{"compound": "ScRu₃C", "space_group": "Pm3̄m", "method": "TASK", "remark": "not checked against measurements", "A_FS (sum of spin-up and spin-down) [Å⁻²]": 24.7, "v_F (Fermi-surface average) [×10⁵ m/s]": 5.04, "N(E_F) [states/(eV atom)]": 0.495}
{"compound": "NiAs-type NiBi", "space_group": "P6₃/mmc", "method": "DFT-HSE06", "remark": "not checked against measurements", "A_FS (sum of spin-up and spin-down) [Å⁻²]": 32.1, "v_F (Fermi-surface average) [×10⁵ m/s]": 10.2, "N(E_F) [states/(eV atom)]": 0.404}
{"compound": "Ta₃Be₂", "space_group": "P4/mbm", "method": "RPBE", "remark": "not checked against measurements", "A_FS (sum of spin-up and spin-down) [Å⁻²]": 31.5, "v_F (Fermi-surface average) [×10⁵ m/s]": 4.06, "N(E_F) [states/(eV atom)]": 0.763}
{"compound": "CoSn-type RhPb", "method": "RPBE", "remark": "not checked against measurements; the lattice has imaginary phonons at 295 K in one or more functionals", "A_FS (sum of spin-up and spin-down) [Å⁻²]": 19.1, "v_F (Fermi-surface average) [×10⁵ m/s]": 7.44, "N(E_F) [states/(eV atom)]": 0.374}
{"compound": "CaAg", "space_group": "Cmcm", "method": "RPBE", "remark": "not checked against measurements", "A_FS (sum of spin-up and spin-down) [Å⁻²]": 20.9, "v_F (Fermi-surface average) [×10⁵ m/s]": 6.86, "N(E_F) [states/(eV atom)]": 0.657}
{"compound": "Pd2In3", "space_group": "P-3m1", "method": "DFT-r2SCAN", "remark": "not checked against measurements", "A_FS (sum of spin-up and spin-down) [Å⁻²]": 20.6, "v_F (Fermi-surface average) [×10⁵ m/s]": 10.2, "N(E_F) [states/(eV atom)]": 0.267}
{"compound": "LuIr₃B₂", "space_group": "P6/mmm", "method": "DFT-r2SCAN", "remark": "not checked against measurements; the lattice has imaginary phonons at 295 K in one or more functionals", "A_FS (sum of spin-up and spin-down) [Å⁻²]": 19.6, "v_F (Fermi-surface average) [×10⁵ m/s]": 6.16, "N(E_F) [states/(eV atom)]": 0.291}
{"compound": "ScRu₂", "space_group": "P6₃/mmc", "method": "RPBE", "remark": "not checked against measurements", "A_FS (sum of spin-up and spin-down) [Å⁻²]": 30.0, "v_F (Fermi-surface average) [×10⁵ m/s]": 3.13, "N(E_F) [states/(eV atom)]": 1.18}
{"compound": "TiNi₂Cu", "space_group": "Pmmn", "system": "cell chosen so that a < b", "method": "DFT-r2SCAN", "remark": "not checked against measurements", "A_FS (sum of spin-up and spin-down) [Å⁻²]": 26.0, "v_F (Fermi-surface average) [×10⁵ m/s]": 4.28, "N(E_F) [states/(eV atom)]": 0.503}
{"compound": "Zr₂Ni₂Sn", "space_group": "P4/mbm", "method": "DFT-PBEsol", "remark": "not checked against measurements; the lattice has imaginary phonons at 295 K in one or more functionals", "A_FS (sum of spin-up and spin-down) [Å⁻²]": 19.4, "v_F (Fermi-surface average) [×10⁵ m/s]": 4.19, "N(E_F) [states/(eV atom)]": 0.535}
{"compound": "Nb₃Be₂", "space_group": "P4/mbm", "method": "r2SCAN + SOC", "remark": "not checked against measurements", "A_FS (sum of spin-up and spin-down) [Å⁻²]": 32.2, "v_F (Fermi-surface average) [×10⁵ m/s]": 3.80, "N(E_F) [states/(eV atom)]": 0.828}
{"compound": "Heusler LuCu2In", "space_group": "Fm-3m", "method": "DFT-r2SCAN", "remark": "not checked against measurements", "A_FS (sum of spin-up and spin-down) [Å⁻²]": 22.3, "v_F (Fermi-surface average) [×10⁵ m/s]": 7.91, "N(E_F) [states/(eV atom)]": 0.337}
{"compound": "ZrBe2", "space_group": "P6/mmm", "method": "r2SCAN + SOC", "remark": "not checked against measurements; the lattice has imaginary phonons at 295 K in one or more functionals", "A_FS (sum of spin-up and spin-down) [Å⁻²]": 31.3, "v_F (Fermi-surface average) [×10⁵ m/s]": 4.86, "N(E_F) [states/(eV atom)]": 0.558}
{"compound": "Mo₂CoB₂", "space_group": "Immm", "method": "DFT-HSE06", "remark": "not checked against measurements; this method has a lower state, which isn't used", "A_FS (sum of spin-up and spin-down) [Å⁻²]": 29.6, "v_F (Fermi-surface average) [×10⁵ m/s]": 4.72, "N(E_F) [states/(eV atom)]": 0.458}
{"compound": "hexagonal close-packed Pb", "method": "TASK", "remark": "not checked against measurements; the lattice has imaginary phonons at 295 K in one or more functionals", "A_FS (sum of spin-up and spin-down) [Å⁻²]": 35.2, "v_F (Fermi-surface average) [×10⁵ m/s]": 14.5, "N(E_F) [states/(eV atom)]": 0.493}
{"compound": "ZrCo₃B₂", "space_group": "P6/mmm", "method": "LAK", "remark": "not checked against measurements; the lattice has imaginary phonons at 295 K in one or more functionals", "A_FS (sum of spin-up and spin-down) [Å⁻²]": 27.0, "v_F (Fermi-surface average) [×10⁵ m/s]": 4.77, "N(E_F) [states/(eV atom)]": 0.466}
{"compound": "L21 Ni₂TaAl", "method": "LAK", "remark": "not checked against measurements; the lattice has imaginary phonons at 295 K in one or more functionals", "A_FS (sum of spin-up and spin-down) [Å⁻²]": 25.2, "v_F (Fermi-surface average) [×10⁵ m/s]": 4.32, "N(E_F) [states/(eV atom)]": 0.496}
{"compound": "ZrSi2-type HfSi₂", "method": "TASK", "remark": "not checked against measurements", "A_FS (sum of spin-up and spin-down) [Å⁻²]": 13.2, "v_F (Fermi-surface average) [×10⁵ m/s]": 7.74, "N(E_F) [states/(eV atom)]": 0.186}
{"compound": "SrCu₂Si₂", "space_group": "I4/mmm", "method": "TASK", "remark": "not checked against measurements", "A_FS (sum of spin-up and spin-down) [Å⁻²]": 24.4, "v_F (Fermi-surface average) [×10⁵ m/s]": 9.13, "N(E_F) [states/(eV atom)]": 0.290}
{"compound": "θ-CuAl₂", "space_group": "I4/mcm", "method": "r2SCAN + SOC", "remark": "not checked against measurements", "A_FS (sum of spin-up and spin-down) [Å⁻²]": 39.1, "v_F (Fermi-surface average) [×10⁵ m/s]": 12.1, "N(E_F) [states/(eV atom)]": 0.313}
{"compound": "AuCu3-type YIn₃", "space_group": "Pm3̄m", "method": "DFT-HSE06", "remark": "not checked against measurements", "A_FS (sum of spin-up and spin-down) [Å⁻²]": 27.2, "v_F (Fermi-surface average) [×10⁵ m/s]": 10.5, "N(E_F) [states/(eV atom)]": 0.456}
{"compound": "SrCu₂Ga", "space_group": "R3̄m", "method": "DFT-r2SCAN", "remark": "not checked against measurements", "A_FS (sum of spin-up and spin-down) [Å⁻²]": 24.9, "v_F (Fermi-surface average) [×10⁵ m/s]": 8.64, "N(E_F) [states/(eV atom)]": 0.472}
{"compound": "Ni2Ga3", "space_group": "P-3m1", "method": "RPBE", "remark": "not checked against measurements", "A_FS (sum of spin-up and spin-down) [Å⁻²]": 22.2, "v_F (Fermi-surface average) [×10⁵ m/s]": 7.51, "N(E_F) [states/(eV atom)]": 0.306}
{"compound": "Ta2Be", "space_group": "I4/mcm", "method": "DFT-r2SCAN", "remark": "not checked against measurements", "A_FS (sum of spin-up and spin-down) [Å⁻²]": 25.8, "v_F (Fermi-surface average) [×10⁵ m/s]": 4.48, "N(E_F) [states/(eV atom)]": 0.572}
{"compound": "SrAg2Ge2", "space_group": "I4/mmm", "method": "DFT-PBEsol", "remark": "not checked against measurements", "A_FS (sum of spin-up and spin-down) [Å⁻²]": 20.7, "v_F (Fermi-surface average) [×10⁵ m/s]": 9.00, "N(E_F) [states/(eV atom)]": 0.304}
{"compound": "theta-TaN", "space_group": "P6̄m2", "method": "DFT-HSE06", "remark": "not checked against measurements", "A_FS (sum of spin-up and spin-down) [Å⁻²]": 1.03, "v_F (Fermi-surface average) [×10⁵ m/s]": 5.11, "N(E_F) [states/(eV atom)]": 0.0207}
{"compound": "YAu₂", "space_group": "I4/mmm", "method": "LAK", "remark": "not checked against measurements", "A_FS (sum of spin-up and spin-down) [Å⁻²]": 19.6, "v_F (Fermi-surface average) [×10⁵ m/s]": 7.77, "N(E_F) [states/(eV atom)]": 0.350}
{"compound": "ZrAu₃", "space_group": "Pmmn", "system": "cell chosen so that a < b", "method": "r2SCAN + SOC", "remark": "not checked against measurements", "A_FS (sum of spin-up and spin-down) [Å⁻²]": 20.1, "v_F (Fermi-surface average) [×10⁵ m/s]": 5.26, "N(E_F) [states/(eV atom)]": 0.468}
{"compound": "PtIn2", "space_group": "Fm-3m", "method": "LAK", "remark": "not checked against measurements", "A_FS (sum of spin-up and spin-down) [Å⁻²]": 31.9, "v_F (Fermi-surface average) [×10⁵ m/s]": 12.4, "N(E_F) [states/(eV atom)]": 0.364}
{"compound": "D022 Al₃Ti", "system": "Al3Ti-type structure", "method": "DFT-PBEsol", "remark": "not checked against measurements", "A_FS (sum of spin-up and spin-down) [Å⁻²]": 21.3, "v_F (Fermi-surface average) [×10⁵ m/s]": 5.29, "N(E_F) [states/(eV atom)]": 0.420}
{"compound": "beta-brass (CuZn)", "method": "DFT-HSE06", "remark": "not checked against measurements", "A_FS (sum of spin-up and spin-down) [Å⁻²]": 42.9, "v_F (Fermi-surface average) [×10⁵ m/s]": 16.6, "N(E_F) [states/(eV atom)]": 0.202}
{"compound": "RhTe", "space_group": "P63/mmc", "method": "DFT-HSE06", "remark": "not checked against measurements", "A_FS (sum of spin-up and spin-down) [Å⁻²]": 27.1, "v_F (Fermi-surface average) [×10⁵ m/s]": 8.00, "N(E_F) [states/(eV atom)]": 0.494}